Computed values

With WC, we obtain for a (11-20) slab of InAl4P3Sb2 (space group R3m) (thickness t = 6.2 Å) a calculated smallest direct gap of 0.222 eV.
With HSE06 hybrid DFT, we obtain for Al4PAsSb2 (space group Cm) a calculated smallest direct gap of 1.682 eV.
Calculations on a (010) slab of CsVO3 (space group Pbcm) (thickness t = 6.1 Å) with HSEsol yield a calculated smallest direct gap of 4.636 eV.
Calculations on a (100) slab of orthorhombic BeSiN2 (space group Pna2_1) (thickness t = 5.0 Å) with HSE06 hybrid DFT yield a calculated smallest direct gap of 4.264 eV.
Calculations on the (10-10) surface of Pb5CdS6 (space group P-3m1) (3.6 Å film) with DFT-LDA yield a calculated smallest direct gap of 0.990 eV.
Calculations on CaTlSbCl6 (space group P312) with HSEsol yield a calculated smallest direct gap of 4.067 eV.
Calculations on a (11-20) slab of MgIn2As2 (space group P6_3/mmc) (thickness t = 8.1 Å) with HSE12s yield a calculated smallest direct gap of 0.437 eV.
Calculations on a (11-20) slab of CaAlSiH (space group P3m1) (thickness t = 6.2 Å) with HSE12 yield a calculated smallest direct gap of 1.439 eV.
Calculations on ZrPd2O6 (space group P-31m) with r2SCAN meta-GGA yield a calculated smallest direct gap of 1.531 eV.
Calculations on an atomically thin sheet of Sn2PtS6 (space group C2/m) (1L nanosheet) with GW (G₀W₀@r²SCAN) yield a calculated smallest direct gap of 3.606 eV.
Calculations on CaSb (space group R3m) with HISS yield a calculated smallest direct gap of 0.231 eV.
With r2SCAN meta-GGA, we obtain for the (101) surface of ScCuOS (space group P4/nmm) (9.9 Å film) a calculated smallest direct gap of 1.881 eV.